Compound & System & Theory & Remark & ⟨d$_{bond}$⟩ in cation layer 7 from the P+ face [Å] & ⟨d$_{bond}$⟩ in cation layer 8 from the P+ face [Å] \\
\hline
freestanding ZrO$_{2}$ membrane with (011) faces and 8 cation layers, derived from the polar oIII polymorph (Pca2_1) & 38 Å² surface cell, each face with 1 O replaced at 2 F per O, polar along [001], faces identified by polarization as cut & r2SCAN+rVV10 & not checked against measurements; the film left that phase as it relaxed, and what it became depends on the search & 2.149 & 2.082 \\
freestanding HfO$_{2}$ membrane with (011) faces and 8 cation layers, derived from the polar oIII polymorph (Pca2_1) & bulk P ∥ c, 1×2 cell, 1 × [F⁻(ads) on the +P face, substitutional F_O on the −P face] per 74 Å² cell & r2SCAN+rVV10 & not checked against measurements & 2.123 & 2.058 \\
freestanding Hf$_{0.5}$Zr$_{0.5}$O$_{2}$ membrane with (101) faces and 8 cation layers, derived from the polar oIII polymorph (Pca2_1) & polar axis c, Hf and Zr in alternate planes, with 1 × (O²⁻ added on the positive face and O²⁻ taken off on the negative face) per 37 Å² cell & r2SCAN+rVV10 & not checked against measurements; it may have no barrier to the lower form; only metastable & 2.117 & 2.040 \\